Computed values

compound & space group & system & theory & remark & surface energy [J/m²] \\
\hline
Nb$_3$WMo$_8$ & Immm & (0 0 1) facet, thickness t = 9.5 Å & r²SCAN & - & 3.6 \\
PdAu$_3$In & Cmcm & (1 1 0) facet, thickness t = 8.0 Å & optPBE-vdW & doubtful: it includes the strain energy of another functional's geometry & 1.1 \\
Ta3Mo & Pmma & (001) surface, 9.2 Å film & EAM (force field) & - & 2.0 \\
wurtzite MgS & - & (11$\bar{2}$0) facet, thickness t = 14.1 Å & r²SCAN & - & 0.7 \\